formula & system & theory & remark & result \\
\hline
OH-terminated amorphous Al₂O₃ (7.2 OH nm⁻²) & reaction O-H* + Ru(tmm)(CO)3 → O-Ru(CO)3(tmm·H)* (Ru(tmm)(CO)3 = tricarbonyl(trimethylenemethane)ruthenium), 1.11 nm² cell & rev-vdW-DF2//r²SCAN+rVV10 & r2SCAN+rVV10 missed its lab check on barriers; a lower path may exist; one patch of a glass that a learned potential made; the slab has a lower form & surface reaction barrier starting from the adsorbed state 1.00 eV; apparent activation energy relative to the separated reactants 0.33 eV \\
*CH₂CHC → *CHCHC + *H over Rh(111) & - & optB88-vdW//rev-vdW-DF2 & the same calculation in rev-vdW-DF2 missed its lab check & barrier height from the adsorbed reactant to the transition state 0.66 eV \\
clean Si(111)-2×2 with adatoms & band of the antisymmetric Sn-H stretch of SnH3 bonded to Si (2 modes per cell) at the reacting site after the step SnH4(g) → SnH3* + H* (at an adatom and the nearest rest atom (bare Si and bare Si)), 1.5 nm² cell & rev-vdW-DF2 & the product may have lower forms & avg. bond length (stretching bonds) 1.727 Å \\
vacuum-separated HfO₂ (101) slab containing 3 cation planes and constructed from the tetragonal structure (space group P42/nmc) & indexed on a 3.6 × 3.6 × 5.2 Å cell, with 4 H2O taken up on each face per 45 Å² cell & HSE06 on r²SCAN+rVV10 geometries & not checked against measurements; it may have no barrier to the lower form; sensitive to the arrangement of H; only metastable; the k-mesh can miss a band edge & electron affinity E_vac − EC (bulk EC, avg. of both faces) 0.19 eV \\